Relaxed structures from a DFT study of interstitial O near the interface of amorphous ZrO2 on amorphous Al2O3

They can include metastable forms and reference structures, such as a clean host or a free molecule. Learned potentials proposed many of the starting structures, and made any amorphous part.

A periodic cell (Al52O159Zr40, charge +1, net moment 1 μB), relaxed in r2SCAN:
251
Lattice="11 0 0 0 11 0 0 0 23.5601" pbc="T T T"
O 0.703 4.515 0.139
Al 3.271 7.138 0.09
Zr 0.012 6.562 0.155
Zr 4.616 2.253 0.429
Zr 1.108 9.463 0.392
O 9.611 3.091 0.52
O 3.715 5.407 0.545
O 7.088 7.271 0.491
O 2.308 0.145 0.59
Zr 8.133 1.784 0.852
O 10.098 8.286 1.05
Zr 8.04 8.925 1.084
Zr 4.477 9.983 1.058
O 1.672 7.54 1.263
O 4.374 7.768 1.419
O 8.613 10.931 1.423
O 7.424 4.982 1.582
O 0.847 1.936 1.671
O 6.311 9.829 1.775
Zr 5.326 5.777 1.881
O 4.339 1.063 1.995
O 4.99 3.656 2.002
O 10.208 5.861 2.108
Zr 0.002 3.803 2.158
O 0.765 9.78 2.409
O 6.962 1.596 2.606
O 3.333 9.857 2.726
Zr 2.076 0.584 2.777
O 1.616 4.311 3.068
Zr 10.618 8.027 3.065
O 8.487 8.917 3.128
Zr 2.94 7.91 3.24
Zr 8.268 5.309 3.39
O 3.911 6.123 3.362
O 6.627 6.67 3.379
Zr 7.399 10.754 3.494
Zr 5.175 2.362 3.584
O 9.483 3.577 3.564
O 1.217 7.038 3.911
O 3.285 1.585 4.12
O 9.072 0.712 4.197
O 6.933 3.891 4.223
O 9.357 6.919 4.398
O 0.978 0.716 4.486
O 6.02 9.503 4.454
Zr 2.656 4.972 4.615
O 4.397 3.885 4.69
Zr 7.433 7.904 4.877
Zr 8.352 2.479 5.015
O 10.863 8.933 4.98
O 6.485 1.381 5.129
O 3.378 8.336 5.162
Zr 10.394 10.811 5.524
O 1.803 3.363 5.643
O 8.415 9.662 5.636
O 7.48 5.942 5.732
Zr 2.34 1.376 5.992
Zr 5.788 4.72 6.001
Zr 10.86 7.116 6.067
Zr 4.747 9.38 6.13
O 4.152 0.345 6.22
O 1.549 5.881 6.158
O 10.027 1.946 6.288
O 10.133 5.149 6.29
O 4.118 5.878 6.402
O 7.685 3.401 6.722
O 6.484 8.258 6.668
O 1.288 10.832 6.793
O 4.822 3.194 7.181
Zr 0.682 4.079 7.184
Zr 5.741 1.352 7.357
Zr 8.444 5.202 7.547
O 1.053 8.05 7.463
O 7.767 0.753 7.624
Zr 7.796 9.64 7.58
O 9.897 10.419 7.568
Zr 2.832 6.849 7.655
O 9.322 7.323 7.663
O 1.524 2.3 7.918
O 5.797 10.311 7.905
O 6.377 5.216 8.011
O 3.736 8.68 7.973
Zr 9.502 1.599 8.257
O 9.971 3.704 8.415
Zr 0.693 9.838 8.445
O 1.46 5.415 8.541
O 3.889 0.943 8.757
Zr 5.061 4.097 9.054
O 6.118 2.252 9.192
O 3.993 5.963 9.339
O 10.92 0.708 9.54
O 8.398 9.275 9.535
Zr 4.256 10.051 9.479
O 8.606 5.556 9.572
Zr 2.24 1.737 9.758
O 3.168 3.606 9.836
O 2.137 10.411 9.807
Zr 9.459 7.415 9.899
O 8.879 2.197 10.139
O 0.031 8.706 10.08
O 5.789 8.402 10.158
O 2.275 7.413 10.256
Zr 2.063 5.307 10.47
O 0.771 3.693 10.622
Zr 9.636 4.048 10.609
O 5.82 10.813 10.617
Zr 4.322 7.284 10.93
O 5.687 3.854 11.004
Zr 5.783 1.724 11.129
O 10.705 6.081 11.073
Zr 7.267 9.528 11.195
O 3.81 1.487 11.389
O 3.637 9.162 11.422
Zr 10.109 0.846 11.472
O 8.366 7.699 11.585
Zr 1.54 9.007 11.557
O 1.328 1.436 11.716
O 6.011 6.009 11.708
O 8.08 0.418 11.914
O 8.405 4.495 12.204
O 3.265 5.953 12.191
O 10.197 2.69 12.29
Al 0.906 3.139 12.346
O 10.9 10.126 12.323
Al 6.69 4.201 12.385
O 6.003 7.051 12.548
Al 10.873 6.292 12.844
Al 2.81 1.247 12.854
O 6.623 2.413 12.866
O 1.192 7.493 13.017
O 0.746 4.778 13.162
O 7.247 9.156 13.244
Al 7.772 7.407 13.286
O 2.107 10.517 13.358
Al 8.066 1.459 13.538
O 2.266 2.898 13.508
O 9.263 6.383 13.742
Al 2.814 6.653 13.8
O 4.271 0.69 13.862
O 9.753 0.767 13.884
O 6.757 4.855 14.032
Al 0.303 10.73 14.052
Al 8.54 4.658 14.196
O 3.568 8.256 14.177
Al 3.541 10.049 14.384
O 8.661 2.909 14.512
O 7.019 0.545 14.689
O 4.472 6.006 14.67
Al 1.571 4.088 14.802
Al 6.954 9.771 14.864
Al 5.461 1.351 14.962
O 6.877 7.413 14.993
O 0.84 1.244 15.051
Al 10.222 2.174 15.083
O 2.022 5.83 15.227
Al 4.967 7.665 15.216
Al 5.529 4.781 15.284
O 5.244 9.584 15.393
O 10.847 9.703 15.417
O 5.278 3.037 15.49
O 10.85 3.906 15.451
O 8.275 9.275 15.917
O 2.988 10.742 15.928
O 8.472 5.282 16.011
Al 2.164 1.324 16.216
O 2.387 3.178 16.156
Al 8.253 7.423 16.204
O 10.02 7.148 16.436
O 9.69 1.301 16.538
Al 10.265 5.228 16.618
Al 9.395 10.506 16.569
Al 0.104 8.519 16.7
O 5.207 0.938 16.777
O 4.433 7.536 16.892
Al 2.239 6.252 16.978
O 5.91 4.936 17.086
Al 4.369 10.337 17.081
Al 5.519 2.621 17.254
O 1.675 7.943 17.326
Al 7.7 4.686 17.536
O 0.73 5.518 17.542
O 7.268 2.882 17.552
O 8.058 0.061 17.848
Al 8.565 1.732 17.788
O 7.397 7.253 17.753
O 10.395 9.756 17.838
O 2.518 1.533 17.921
Al 2.557 3.385 17.945
O 3.228 5.21 18.025
O 9.595 4.379 18.112
Al 5.681 7.79 18.073
O 5.647 9.566 18.169
O 3.07 10.098 18.382
O 4.423 3.182 18.558
Al 4.923 5.07 18.636
Al 2.201 8.682 18.86
Al 7.045 10.252 18.99
O 1.187 3.558 19.12
Al 0.176 5.064 19.229
O 7.64 5.145 19.272
O 9.153 2.108 19.371
O 5.347 6.673 19.377
Al 2.692 0.518 19.456
Al 8.038 6.96 19.509
Al 10.725 10.399 19.455
O 9.771 6.865 19.672
O 0.876 0.66 19.75
Al 8.835 3.881 19.816
O 7.692 8.835 19.775
O 0.737 9.008 19.83
O 1.168 6.264 20.14
O 3.085 7.94 20.162
O 6.709 0.476 20.283
Al 1.007 2.337 20.397
O 5.33 4.482 20.414
O 2.765 2.027 20.454
Al 3.984 3.247 20.58
Al 0.054 7.574 20.595
O 9.452 10.807 20.58
O 10.293 4.273 20.747
Al 8.276 1.325 20.753
O 3.746 10.655 20.768
Al 2.71 6.33 21.015
O 7.858 3.093 21.103
Al 5.706 6.098 21.197
O 7.281 6.935 21.223
O 2.979 4.54 21.345
Al 3.958 8.898 21.405
Al 5.274 0.303 21.456
Al 7.241 8.666 21.481
O 5.072 2.252 21.589
O 5.664 9.378 21.698
Al 6.383 3.466 21.888
O 4.316 6.966 21.954
O 0.429 2.413 22.095
O 0.062 8.084 22.298
Al 9.513 10.637 22.34
O 8.448 1.019 22.508
Al 10.326 3.854 22.561
O 6.329 5.073 22.616
O 1.931 6.358 22.649
O 8.404 9.3 22.62
O 9.384 5.499 22.942
O 3.097 8.933 23.048
Al 2.464 4.548 23.112
O 0.053 10.966 23.08
O 5.08 0.358 23.227
O 2.737 2.773 23.428
Al 1.247 1.526 23.497
O 6.572 2.693 23.527
Al 7.717 5.72 23.515

A periodic cell (Al52O159Zr40, charge +1, net moment 1 μB), relaxed in r2SCAN:
251
Lattice="11 0 0 0 11 0 0 0 23.5601" pbc="T T T"
Al 3.263 7.13 0.089
O 0.686 4.505 0.151
Zr 10.998 6.551 0.181
Zr 4.606 2.273 0.434
Zr 1.085 9.458 0.379
O 9.586 3.093 0.535
O 3.717 5.404 0.543
O 2.292 0.14 0.571
O 7.034 7.21 0.567
Zr 8.104 1.78 0.825
O 10.051 8.281 1.046
Zr 7.99 8.9 1.045
Zr 4.454 9.988 1.039
O 1.63 7.541 1.292
O 4.349 7.773 1.417
O 8.572 10.918 1.406
O 7.425 4.953 1.605
O 0.833 1.933 1.661
O 6.281 9.812 1.763
Zr 5.348 5.804 1.877
O 4.312 1.075 1.991
O 4.99 3.671 2.012
O 10.194 5.853 2.116
Zr 10.987 3.788 2.165
O 0.74 9.803 2.391
O 6.941 1.596 2.591
O 3.316 9.862 2.718
Zr 2.075 0.592 2.757
O 1.619 4.316 3.045
Zr 10.611 8.058 3.045
O 8.468 8.919 3.106
Zr 2.945 7.926 3.262
Zr 8.281 5.327 3.404
O 3.919 6.147 3.369
O 6.624 6.682 3.39
Zr 7.409 10.758 3.457
Zr 5.18 2.372 3.587
O 9.485 3.592 3.583
O 1.216 7.059 3.936
O 3.305 1.57 4.123
O 9.067 0.735 4.172
O 6.934 3.904 4.221
O 0.967 0.76 4.447
O 9.377 6.953 4.392
O 6.024 9.549 4.458
Zr 2.661 4.974 4.583
O 4.397 3.894 4.702
Zr 7.445 7.932 4.872
Zr 8.345 2.488 5.018
O 10.882 8.966 4.952
O 6.478 1.423 5.154
O 3.407 8.383 5.185
Zr 10.403 10.838 5.492
O 1.79 3.387 5.622
O 8.44 9.691 5.616
O 7.526 5.96 5.696
Zr 2.342 1.412 5.959
Zr 5.821 4.749 5.977
Zr 10.924 7.132 6.019
O 1.613 5.899 6.148
Zr 4.77 9.454 6.148
O 4.152 0.425 6.331
O 10.037 1.958 6.266
O 10.198 5.161 6.274
O 4.174 5.923 6.419
O 7.705 3.443 6.72
O 6.501 8.309 6.664
O 1.308 10.852 6.732
O 4.866 3.276 7.207
Zr 0.742 4.122 7.198
Zr 5.775 1.443 7.434
O 1.103 8.085 7.426
Zr 8.494 5.235 7.518
O 7.794 0.807 7.645
Zr 2.895 6.904 7.634
O 9.377 7.316 7.618
Zr 7.823 9.696 7.56
O 9.935 10.455 7.557
O 1.602 2.314 7.903
O 5.841 10.363 7.939
O 6.427 5.324 7.966
O 3.768 8.743 7.993
Zr 9.565 1.611 8.236
O 10.026 3.727 8.417
Zr 0.771 9.882 8.403
O 1.509 5.489 8.532
O 4.084 1.056 8.947
Zr 5.11 4.263 9.039
O 6.227 2.472 9.227
O 4.036 6.071 9.394
O 0.01 0.743 9.511
O 8.413 9.255 9.476
Zr 4.348 10.09 9.527
O 8.614 5.57 9.555
Zr 2.245 1.792 9.788
O 3.225 3.653 9.763
Zr 9.542 7.427 9.825
O 2.214 10.477 9.762
O 0.09 8.745 10.02
O 8.939 2.175 10.111
O 5.792 8.476 10.246
O 2.284 7.44 10.376
Zr 2.094 5.305 10.463
O 0.85 3.633 10.607
Zr 9.612 4.036 10.588
O 5.885 10.937 10.73
O 10.745 5.999 11.002
Zr 5.612 1.877 11.059
O 5.571 4.089 11.097
Zr 4.322 7.353 11.064
Zr 7.347 9.572 11.181
Zr 10.191 0.854 11.448
O 3.642 9.242 11.442
O 3.699 1.612 11.451
O 8.595 7.765 11.542
Zr 1.544 9.046 11.542
O 1.296 1.403 11.771
O 8.236 0.374 11.923
O 8.275 4.46 12.175
O 3.159 5.897 12.228
O 10.187 2.735 12.263
O 6.436 6.508 12.312
O 10.933 10.114 12.309
Al 0.903 3.148 12.357
Al 6.556 4.632 12.375
Al 10.8 6.235 12.772
Al 2.756 1.204 12.917
O 6.476 2.181 12.918
O 5.316 7.254 12.924
O 1.025 7.51 12.985
O 0.745 4.783 13.166
Al 7.877 7.362 13.166
O 7.394 9.106 13.172
O 2.129 10.466 13.434
Al 8.153 1.363 13.499
O 2.231 2.871 13.547
O 9.251 6.247 13.695
Al 2.493 6.687 13.714
O 4.263 0.661 13.811
O 9.851 0.752 13.877
O 6.644 4.549 14.132
Al 0.336 10.669 14.071
Al 8.469 4.547 14.192
O 3.404 8.133 14.179
Al 5.652 1.524 14.38
Al 3.647 9.972 14.406
O 8.682 2.814 14.476
O 7.064 0.482 14.688
Al 1.575 4.059 14.818
Al 5.066 7.521 14.842
Al 6.99 9.706 14.771
O 4.505 5.752 14.871
O 6.999 7.261 14.856
O 5.297 9.375 15.035
O 0.899 1.164 15.112
Al 10.262 2.105 15.108
O 1.991 5.808 15.208
O 10.841 9.633 15.409
O 10.879 3.819 15.471
Al 5.534 4.475 15.472
O 5.299 2.684 15.701
O 8.249 9.205 15.906
O 8.484 5.147 15.993
O 3.226 10.808 15.972
Al 8.27 7.345 16.119
Al 2.243 1.325 16.22
O 2.436 3.171 16.165
O 10.027 7.071 16.384
O 9.702 1.232 16.545
Al 10.271 5.165 16.599
O 4.467 7.236 16.58
Al 9.351 10.435 16.596
Al 0.094 8.454 16.689
Al 2.264 6.215 16.949
O 5.92 4.841 17.164
O 1.679 7.896 17.336
Al 4.224 10.403 17.385
Al 5.581 2.342 17.491
O 0.741 5.481 17.52
O 7.306 2.841 17.638
Al 7.711 4.682 17.579
O 7.403 7.088 17.656
O 8.049 0.015 17.838
O 5.395 0.656 17.815
Al 8.599 1.675 17.811
O 10.385 9.68 17.835
O 2.557 1.504 17.937
Al 5.662 7.543 17.869
Al 2.57 3.364 17.958
O 3.225 5.171 18.028
O 5.462 9.264 17.987
O 9.606 4.388 18.144
O 2.859 10.07 18.46
O 4.401 3.145 18.629
Al 4.905 4.965 18.68
Al 6.722 10.342 18.772
Al 2.076 8.612 18.921
O 1.179 3.524 19.104
Al 0.176 5.019 19.201
O 7.635 5.129 19.32
O 5.308 6.605 19.298
O 9.196 2.06 19.394
Al 2.604 0.515 19.521
Al 7.956 6.998 19.472
Al 10.66 10.366 19.451
O 7.474 8.891 19.599
O 0.791 0.661 19.737
O 9.675 6.95 19.685
Al 8.817 3.844 19.831
O 0.662 8.992 19.895
O 1.097 6.259 20.143
O 3.041 7.908 20.173
O 6.659 0.42 20.297
Al 0.91 2.335 20.402
O 2.673 2.01 20.515
O 5.285 4.466 20.466
Al 3.915 3.218 20.616
Al 10.964 7.555 20.634
O 9.4 10.741 20.59
Al 8.232 1.255 20.727
O 10.291 4.232 20.749
O 3.711 10.642 20.766
Al 2.658 6.313 21.021
O 7.799 3.029 21.054
Al 5.697 6.112 21.186
O 7.215 7.027 21.174
O 2.917 4.531 21.348
Al 7.182 8.776 21.335
Al 3.923 8.879 21.404
Al 5.236 0.3 21.465
O 5.024 2.242 21.604
O 5.601 9.388 21.743
Al 6.349 3.469 21.853
O 4.29 6.952 21.944
O 0.388 2.397 22.118
O 0.033 8.067 22.331
Al 9.476 10.609 22.347
O 8.428 1.008 22.498
Al 10.313 3.846 22.578
O 6.37 5.084 22.581
O 8.33 9.284 22.583
O 1.91 6.354 22.667
O 9.374 5.492 22.94
O 3.062 8.918 23.046
Al 2.447 4.546 23.128
O 0.021 10.947 23.077
O 5.069 0.377 23.24
O 2.72 2.774 23.436
Al 1.235 1.522 23.49
O 6.556 2.714 23.509
Al 7.717 5.691 23.543

A periodic cell (Al52O159Zr40, charge +2), relaxed in r2SCAN:
251
Lattice="11 0 0 0 11 0 0 0 23.5601" pbc="T T T"
O 0.707 4.506 0.141
Al 3.278 7.132 0.081
Zr 0.019 6.55 0.161
Zr 4.611 2.247 0.417
Zr 1.103 9.454 0.383
O 9.61 3.085 0.524
O 3.725 5.401 0.537
O 7.081 7.242 0.528
O 2.307 0.135 0.59
Zr 8.123 1.785 0.841
O 10.094 8.277 1.051
Zr 8.036 8.907 1.072
Zr 4.468 9.98 1.053
O 1.672 7.534 1.268
O 4.371 7.767 1.414
O 8.595 10.928 1.438
O 7.433 4.954 1.589
O 0.851 1.927 1.672
O 6.306 9.818 1.765
Zr 5.336 5.777 1.87
O 4.334 1.064 1.993
O 4.99 3.656 1.997
O 10.209 5.851 2.112
Zr 0.004 3.79 2.158
O 0.768 9.773 2.408
O 6.961 1.598 2.609
O 3.338 9.853 2.733
Zr 2.071 0.569 2.774
O 1.621 4.301 3.064
Zr 10.617 8.024 3.061
O 8.487 8.909 3.123
Zr 2.938 7.903 3.226
Zr 8.277 5.301 3.388
O 3.912 6.12 3.353
O 6.633 6.655 3.386
Zr 7.405 10.75 3.461
Zr 5.174 2.365 3.572
O 9.49 3.57 3.576
O 1.216 7.031 3.914
O 3.292 1.569 4.133
O 9.058 0.7 4.218
O 6.935 3.886 4.23
O 9.364 6.917 4.402
O 0.972 0.717 4.486
O 6.034 9.503 4.452
Zr 2.655 4.974 4.604
O 4.394 3.883 4.686
Zr 7.443 7.892 4.875
Zr 8.354 2.477 5.019
O 10.874 8.933 4.977
O 6.467 1.391 5.141
O 3.38 8.317 5.158
Zr 10.394 10.805 5.53
O 1.796 3.366 5.643
O 7.488 5.936 5.742
O 8.437 9.626 5.655
Zr 2.322 1.381 5.989
Zr 5.792 4.714 5.996
Zr 10.866 7.121 6.067
Zr 4.757 9.358 6.113
O 4.136 0.336 6.208
O 1.551 5.88 6.156
O 10.039 1.955 6.292
O 10.132 5.163 6.308
O 4.125 5.877 6.399
O 7.691 3.395 6.731
O 6.481 8.243 6.663
O 1.283 10.834 6.799
O 4.827 3.195 7.179
Zr 0.675 4.083 7.182
Zr 5.756 1.348 7.309
O 1.059 8.049 7.467
O 7.775 0.74 7.604
Zr 8.441 5.207 7.558
Zr 2.845 6.84 7.642
Zr 7.801 9.621 7.588
O 9.899 10.419 7.574
O 9.312 7.341 7.687
O 1.52 2.305 7.922
O 5.796 10.31 7.866
O 6.375 5.211 8.014
O 3.744 8.67 7.968
Zr 9.495 1.601 8.251
O 9.966 3.708 8.429
Zr 0.69 9.834 8.447
O 1.47 5.42 8.54
O 3.892 0.947 8.691
Zr 5.069 4.086 9.052
O 6.122 2.224 9.162
O 4 5.958 9.351
O 10.911 0.713 9.546
Zr 4.26 10.04 9.455
O 8.598 5.563 9.585
O 8.412 9.31 9.567
Zr 2.252 1.742 9.742
O 2.15 10.419 9.792
O 3.175 3.603 9.852
Zr 9.46 7.423 9.913
O 8.856 2.196 10.136
O 5.805 8.391 10.119
O 0.052 8.698 10.092
O 2.283 7.404 10.307
Zr 2.063 5.305 10.462
O 5.856 10.806 10.526
O 0.76 3.709 10.621
Zr 9.612 4.054 10.616
O 5.755 3.797 10.974
Zr 4.367 7.267 10.952
Zr 5.897 1.692 11.095
O 10.679 6.077 11.091
Zr 7.23 9.49 11.196
O 3.884 1.457 11.335
O 3.671 9.168 11.397
Zr 10.104 0.85 11.465
O 8.356 7.709 11.593
Zr 1.567 9.013 11.563
O 1.355 1.446 11.689
O 5.947 5.974 11.764
O 7.983 0.539 11.931
O 8.337 4.439 12.226
O 3.242 5.953 12.21
O 10.207 2.685 12.279
Al 0.917 3.143 12.339
O 10.92 10.149 12.313
Al 6.596 4.301 12.408
O 5.97 7.105 12.59
Al 2.84 1.239 12.8
Al 10.853 6.292 12.857
O 6.444 2.43 13.022
O 1.176 7.498 13.028
O 0.737 4.776 13.176
Al 7.725 7.431 13.288
O 7.251 9.206 13.265
O 2.138 10.528 13.363
O 2.293 2.898 13.483
Al 8.116 1.454 13.56
O 9.226 6.373 13.727
O 4.301 0.705 13.807
Al 2.78 6.687 13.799
O 9.771 0.762 13.878
O 6.713 4.816 14.1
Al 0.331 10.739 14.054
Al 8.505 4.663 14.205
O 3.568 8.271 14.168
Al 3.595 10.081 14.406
Al 5.597 1.667 14.456
O 8.678 2.911 14.493
O 7.008 0.61 14.715
O 4.455 5.983 14.657
Al 1.581 4.1 14.796
Al 6.933 9.84 14.886
O 6.875 7.395 14.998
O 0.854 1.258 15.052
Al 10.241 2.181 15.1
O 2.029 5.848 15.229
Al 4.981 7.665 15.178
Al 5.489 4.758 15.355
O 5.244 9.569 15.404
O 10.861 9.71 15.411
O 10.867 3.903 15.468
O 5.236 2.983 15.571
O 8.267 9.29 15.905
O 3.059 10.813 15.935
O 8.488 5.263 16.011
O 2.408 3.209 16.144
Al 2.196 1.363 16.201
Al 8.252 7.439 16.195
O 10.02 7.155 16.423
O 9.673 1.301 16.53
Al 10.274 5.238 16.617
Al 9.393 10.504 16.58
Al 0.11 8.523 16.694
O 4.396 7.441 16.843
Al 2.283 6.283 16.978
O 5.908 4.982 17.102
Al 4.386 10.353 17.142
O 5.281 0.83 17.265
Al 5.524 2.496 17.319
O 1.677 7.957 17.332
O 7.269 2.906 17.548
Al 7.688 4.703 17.534
O 0.748 5.543 17.535
O 7.403 7.221 17.744
O 8.067 0.04 17.849
Al 8.536 1.72 17.78
O 10.404 9.751 17.835
O 2.483 1.568 17.918
Al 2.555 3.415 17.94
O 3.226 5.214 18.033
Al 5.657 7.693 18.033
O 9.613 4.411 18.133
O 5.608 9.434 18.185
O 3.03 10.106 18.386
O 4.412 3.201 18.58
Al 4.918 5.033 18.648
Al 2.174 8.688 18.879
Al 6.978 10.248 18.94
O 1.184 3.584 19.119
Al 0.163 5.098 19.231
O 7.657 5.146 19.279
Al 2.676 0.541 19.437
O 9.146 2.103 19.357
O 5.327 6.634 19.377
Al 8.049 6.982 19.503
Al 10.711 10.407 19.452
O 0.859 0.676 19.732
O 9.784 6.852 19.676
O 7.716 8.859 19.744
Al 8.841 3.866 19.819
O 0.721 9.02 19.85
O 1.169 6.277 20.146
O 3.083 7.945 20.16
O 6.706 0.459 20.274
Al 0.974 2.351 20.391
O 5.361 4.462 20.438
O 2.741 2.04 20.452
Al 3.988 3.24 20.569
Al 0.052 7.58 20.611
O 9.458 10.817 20.593
Al 8.268 1.308 20.743
O 10.303 4.255 20.75
O 3.73 10.668 20.754
Al 2.717 6.331 21.01
O 7.862 3.08 21.104
Al 5.716 6.098 21.2
O 7.275 6.961 21.204
O 2.993 4.543 21.334
Al 5.274 0.307 21.441
Al 7.243 8.698 21.439
Al 3.957 8.896 21.4
O 5.066 2.24 21.583
O 5.657 9.387 21.673
Al 6.379 3.47 21.872
O 4.319 6.968 21.951
O 0.422 2.402 22.099
O 0.069 8.084 22.314
Al 9.507 10.637 22.346
O 8.428 1.008 22.511
Al 10.327 3.846 22.565
O 6.348 5.077 22.616
O 1.935 6.35 22.648
O 8.395 9.294 22.616
O 9.391 5.495 22.943
O 3.095 8.93 23.042
Al 2.469 4.544 23.104
O 0.043 10.963 23.095
O 5.067 0.349 23.217
O 2.733 2.767 23.419
Al 1.245 1.518 23.495
O 6.562 2.694 23.52
Al 7.728 5.702 23.53
